Calculated properties

Crystal	Symmetry	lab value	Functional	Bulk modulus [GPa]
CsLaO2	R-3m, No. 166	-	r2SCAN+rVV10	74
PaAl3	Pm-3m, No. 221	-	r2SCAN	99
Pt3AgSn6	I4/mmm, No. 139	-	r2SCAN	100
Bi2Pd5Te6Br2	P-3m1, No. 164	-	r2SCAN+rVV10	49
PdCu47Ge6	P1, No. 1	-	r2SCAN	156
As4S6	Fd-3m	As4S6 (amorphous): bulk modulus = 13 GPa (adiabatic)	r2SCAN+rVV10	6
KNaMgSnSe4	P2/c, No. 13	-	r2SCAN+rVV10	43
LaLu(CN2)3	R3c	-	r2SCAN	76